First-principles data

scalar-relativistic r2SCAN gives a free pair of neutral indium and tin atoms (lowest-energy state found, classical scattering from the repulsive branch, Sn incident on In at rest, as a function of laboratory energy) (remark: not checked against measurements) a nuclear stopping cross section per target atom at a projectile energy of 203 eV of 553 eV Å², a nuclear stopping cross section per target atom at a projectile energy of 610 eV of 1090 eV Å², a nuclear stopping cross section per target atom at a projectile energy of 2034 eV of 2050 eV Å² and a nuclear stopping cross section per target atom at a projectile energy of 6102 eV of 3350 eV Å².

HSE06 on r2SCAN geometries gives an In atom (with a share of the trapped electrons; neighbours O at 2.16, 2.17, 2.19, 2.20 and 2.61 Å; nearest metal In at 2.96 Å; 3.96 Å from the defect) at an O vacancy holding one H (charge -1; as H on metal; the missing O was bonded to 1 In, 1 Ga and 2 Zn; nearest metals Zn at 1.9 Å, Zn at 1.9 Å, In at 2.5 Å, Ga at 2.9 Å and In at 3.4 Å) in amorphous mixed oxide of indium, gallium and zinc in the atomic proportions 1:1:2 (remark: such values missed their lab check, which had only other elements; a learned potential made the glass; it may ionize in a larger cell; metals trap two of the electrons, and in HSE06 such forms are almost never as stable as charge +1; includes a lasting rearrangement of the glass) a C_Q(¹¹⁵In) of 154 MHz and a quadrupolar asymmetry parameter ηQ of 0.48.

r2SCAN predicts that Cu on the Si site at the (114)[11̄0] symmetric tilt grain boundary in C11b WSi₂ (areal solute density 1/0.82 nm⁻²) (remark: not checked against measurements) has a solute-induced change in the work of separation per solute atom in the Rice-Wang model, lowest-energy site on either fracture surface (negative = embrittling) of 0.77 eV, a Δ(2γ_int), solute at its most stable site on either fracture surface of 0.15 J/m² and a fracture-surface segregation energy, lowest over the sites of both surfaces, relative to substitutional solute in bulk WSi₂ (negative = attractive) of -0.51 eV.

binary-encounter-Bethe (BEB) theory on Hartree-Fock orbitals with an ωB97M-V threshold predicts that gaseous SnMe3(OH) (name: hydroxotrimethyltin) (remark: not checked against measurements) has a maximum total ionisation cross section by electron impact of 14.2 Å² and an incident electron energy at maximum ionization cross section of 74 eV.